When free-standing 1T-PtSe₂ monolayer with Pd at the Pt site is calculated with rev-vdW-DF2 (remark: a lower bound, as the guest's own compounds aren't counted; not checked against measurements), the E_form of the neutral defect, Pt-rich, Pd reference: fcc bulk is 0.39 eV and the E_form of the neutral defect, Se-rich, Pd reference: fcc bulk is -0.49 eV.
When a vacancy of S beside a vacancy of S in the same plane in free-standing monolayer GeS (puckered) is calculated with HSE06 (remark: the same atoms are lower as another defect; not checked against measurements), the E_f^0 referenced to α-sulfur is 3.79 eV, the energy of formation when neutral, germanium-rich environment is 2.90 eV and the energy of formation when neutral, sulfur-rich environment is 3.79 eV.
When Ni on Te's site in free-standing monolayer 2H-MoTe2 is calculated with r²SCAN+rVV10 (remark: not checked against measurements), the formation energy when neutral (from fcc Ni and solid Te) is 3.04 eV.
When free-standing 2H-MoSe₂ monolayer with an N interstitial inside the layer is calculated with rev-vdW-DF2 (remark: the same atoms are lower as another defect; not checked against measurements), the neutral defect formation energy referenced to N₂ gas is 2.72 eV.
We ran HSE06 on freestanding 1T-SnS₂ monolayer with one K adatom (remark: depends on the cell's size; not checked against measurements) and found that its E_form (neutral, bcc K reference) is -1.62 eV.
We ran r²SCAN+rVV10 on Zn_Mo point defect in suspended monolayer 2H-MoS₂ (remark: a lower bound, as the guest's own compounds aren't counted; not checked against measurements) and found that its neutral defect formation energy under Mo-rich conditions, with μ_Zn referenced to hcp Zn is 5.42 eV and its neutral defect formation energy under S-rich conditions, with μ_Zn referenced to hcp Zn is 2.65 eV.
When Ru_W point defect in suspended monolayer 2H-WSe₂ is calculated with r²SCAN+rVV10 (remark: not checked against measurements), the uncharged-defect formation energy (μ_Ru from hcp Ru, μ_W from bcc W) is 2.01 eV.
We ran rev-vdW-DF2 on free-standing GaS monolayer with In at the Ga site (remark: a lower bound, as the guest's own compounds aren't counted; not checked against measurements) and found that its neutral defect formation energy under Ga-rich conditions, with μ_In referenced to solid In is 0.40 eV and its neutral defect formation energy under S-rich conditions, with μ_In referenced to solid In is -0.88 eV.
When an adatom of Sb on free-standing monolayer 2H-WS2 is calculated with r²SCAN+rVV10 (remark: not checked against measurements), the E_form of the neutral state, Sb-rich limit (μ_Sb = bulk Sb) is 2.56 eV.
When N on S's site in free-standing monolayer 1T-PtS2 is calculated with HSE06 (remark: a hybrid suits the metal reservoir poorly; not checked against measurements), the neutral formation energy with elemental references N₂ gas and α-sulfur is 3.35 eV.
When substitutional Na on the B site (Na_B) in freestanding monolayer h-BN is calculated with rev-vdW-DF2 (remark: not checked against measurements), the E_form (neutral, ref. bcc Na and α-B) is 6.95 eV.
When free-standing InSe monolayer with F at the Se site is calculated with HSE06 (remark: not checked against measurements), the E_f(q = 0), F₂ gas and solid Se references is -0.91 eV.
We ran r²SCAN+rVV10 on N on As's site in free-standing monolayer arsenene (buckled honeycomb) (remark: not checked against measurements) and found that its E_f(q = 0), N₂ gas and solid As references is 1.73 eV and its formation energy when neutral (with As from the monolayer itself and the rest from the elements) is 1.82 eV.
We ran HSE06 on Mo adatom, S side, on free-standing monolayer Janus 2H-MoSSe (remark: the same atoms are lower as another defect; not checked against measurements) and found that its E_form (neutral, bcc Mo reference) is 4.35 eV.
We ran rev-vdW-DF2 on free-standing GaTe monolayer with Br at the Te site (remark: a lower bound, as the guest's own compounds aren't counted; not checked against measurements) and found that its neutral defect formation energy under Ga-rich conditions, with μ_Br referenced to solid Br is 0.03 eV and its neutral defect formation energy under Te-rich conditions, with μ_Br referenced to solid Br is 0.61 eV.
When Cl_ad on free-standing monolayer PdSe₂ (pentagonal) is calculated with r²SCAN+rVV10 (remark: not checked against measurements), the neutral defect formation energy referenced to Cl₂ gas is -0.28 eV.
When free-standing WSi₂N₄ monolayer with Nb at the W site is calculated with HSE06 (remark: not checked against measurements), the neutral-defect formation energy versus bcc Nb and bcc W is -0.29 eV.
When free-standing 1T-SnSe₂ monolayer with Te at the Se site is calculated with HSE06 (remark: a lower bound, as the guest's own compounds aren't counted; not checked against measurements), the neutral defect formation energy under Sn-rich conditions, with μ_Te referenced to solid Te is -0.09 eV and the neutral defect formation energy under Se-rich conditions, with μ_Te referenced to solid Te is 0.52 eV.